formula  space group  theory  min. optical phonon freq. at Γ (imag. as negative) [cm^-1]
ZnCo2Hf2  Immm, #71  PBEsol  127.6
BaAuAl2Ge  I4mm  PBEsol  83.17
Ga5CoRh4  P4/mmm, #123  PET-OMat-S (machine-learned potential)  53.08
TaZrScO6  P42nm, #102  PBEsol  62.34
NiPt2Ru3  Cm, #8  r2SCAN  97.58
Ni2PtFe  I4/mmm, #139  PET-OMat-S (machine-learned potential)  169.9
Ni2AgIn  P-3m1  PBEsol  -33.26
Zn2Hg2CdTe5  C2, #5  PET-OMAD-S (machine-learned potential)  27.73
Al3InP2Sb2  P3m1, #156  PBEsol  39.79
InPdBa  P213, #198  PBEsol  37.68
Bi2AgO3F  P21/m, #11  SevenNet-l3i5+D3(BJ) (machine-learned potential)  35.12
GaZn2Rh  P63/mmc, #194  PBEsol  66.65
Ge9C  R3m, #160  PET-OMAD-S (machine-learned potential)  43.98
Au5Ni  C2/m, #12  PBEsol  57.39
Hf2NbGe  P4/mmm  PBEsol  100.5
In3Ga2AsSb4  Cm  MACE-MPA-0+D3(BJ) (machine-learned potential)  37.11